Formula & Space group & Case & Method & Remark & Electron affinity [eV] \\
\hline
MgZnSi2O6 & C2/c & (001) surface, 9.9 Å film & r2SCAN+rVV10 & - & 3.78 \\
CSi₇ & I-42m & (100) surface plane, slab thickness = 10.3 Å & DFT (PBEsol) & - & 4.64 \\
Br₅ClCs₂Ir & I4mm & (100) surface plane, slab thickness = 7.4 Å & r2SCAN+D3(BJ)-ATM & - & 5.94 \\
Mg2Cd3Se2Te3 & I-4m2 & (100) surface, 8.9 Å film & WC & - & 3.93 \\
As₂B₄PSb & Cm & (010) surface plane, slab thickness = 3.4 Å & r2SCAN meta-GGA & - & 4.14 \\
HgSe₂Te & C2/m & free-standing 2D crystal, 2L & HSE06+D3 & - & 3.95 \\
As₂SiSr & I-42d & (110) surface plane, slab thickness = 5.0 Å & N12-SX & - & 2.78 \\
ScVO4 & P2/c & (010) surface, 15.6 Å film & MS1 & - & 5.30 \\
AuNa₃O₂ & P4₂/mnm & (100) surface plane, slab thickness = 4.8 Å & r2SCAN+D3(BJ)-ATM & - & 1.52 \\
Ti3Te & - & (111) film, about 7 Å thick, with Hf for the outermost Ti & HSEsol+SOC & doubtful & 3.99 \\
ordered In₀.₈Ga₀.₂As₀.₄Sb₀.₆ & I-4m2 & (100) surface plane, slab thickness = 6.7 Å & AM05 & - & 4.30 \\
RhSbS3 & - & Ir substituting for Rh in a sheet, 1 in 8 & optB86b-vdW & - & 4.89 \\
Si & P21/m & (110) surface, 9.7 Å film, hydrogen-capped & revTPSS & - & 3.69 \\
Cu₂MgSe₂ & R-3m & (11-20) surface plane, slab thickness = 15.7 Å & mTASK & - & 2.98 \\
Sr2RuH6 & Fm-3m & (110) surface, 8.0 Å film & TPSS & - & 1.89 \\
YTaO4 & Pmn21 & (100) surface, 5.3 Å film & r2SCAN+rVV10 & - & 2.62 \\